DFT results

With r2SCAN meta-GGA, we obtain for orthorhombic ZrBi<sub>2</sub>O<sub>5</sub> (space group Cmc2<sub>1</sub>, No. 36) a formation energy of -2.09 eV/atom.
Calculations on PdAuSn (space group F-43m) with HSE06 hybrid DFT yield a formation energy of -0.17 eV/atom.
Calculations on triclinic Ga<sub>2</sub>Cd<sub>2</sub>AgCuSe<sub>6</sub> (space group P1, No. 1) with DFT (PBEsol) yield a formation energy of -0.45 eV/atom.
With AM05, we obtain for rhombohedral In<sub>4</sub>CuSb<sub>4</sub>S (space group R3m, No. 160) a formation energy of 0.00 eV/atom.
Calculations on Hg3SSeTe (space group Imm2) with DFT-LDA yield a formation energy of -0.17 eV/atom.
Calculations on tetragonal BiAgF<sub>4</sub> (space group P4/mmm, No. 123) with RPA@r²SCAN yield a formation energy of -2.00 eV/atom.
Calculations on tetragonal Cu<sub>2</sub>LiY<sub>3</sub> (space group P4/mmm, No. 123) with r2SCAN meta-GGA yield a formation energy of -0.13 eV/atom.
With PET-OMat-S (machine-learned potential), we obtain for tetragonal WHf<sub>5</sub> (space group P4/mmm, No. 123) a formation energy of 0.13 eV/atom.
Calculations on monoclinic Ga<sub>3</sub>Zn<sub>3</sub>PdAg<sub>2</sub>Sr<sub>3</sub> (space group Cm, No. 8) with vdW-DF2 yield a formation energy of -0.40 eV/atom.
With optB88-vdW, we obtain for monoclinic VLiSe<sub>3</sub> (space group Cm, No. 8) a formation energy of -0.73 eV/atom.
Calculations on TaSi3CGe3 (space group Pmm2) with HSE06 hybrid DFT yield a formation energy of 0.30 eV/atom.
Calculations on HfPtNiZn (space group F-43m) with DFT-LDA (remark: doubtful: it includes the strain energy of another functional's geometry) yield a formation energy of -0.66 eV/atom.